First-principles data

the study of doping limits (r2SCAN, against HSE06's band edges) run on LiAg3Mg4Zn4Al4O16 (P1) finished: CBM energy minus n-type Fermi-level pinning energy = 1.06 eV, p-type pinning level E_pin − E_VBM = 1.07 eV, lesser of the p-type doping limit above E_V and the n-type doping limit below E_C = 1.06 eV
the study of doping limits (r2SCAN+rVV10, against HSE06's band edges) run on Na₆SeS₅ (No. 189) finished: CBM energy minus n-type Fermi-level pinning energy = 0.48 eV, p-type pinning level E_pin − E_VBM = -0.56 eV